First-principles data

According to optB88-vdW//rev-vdW-DF2, the reaction Ru(acac)2(CO)2(g) + 9 O2(g) → Ru(s) + 12 CO2(g) + 7 H2(g) (acac: acetylacetonate) (remark: this method missed its lab check, putting depositions too far uphill) has a ΔE_elec of reaction of -34.25 eV, a reaction free energy ΔG(T = 200 °C, pi = 1 bar for each gas) of -40.47 eV, a reaction free energy ΔG(T = 300 °C, pi = 1 bar for each gas) of -41.52 eV and a reaction free energy ΔG(T = 400 °C, pi = 1 bar for each gas) of -42.59 eV.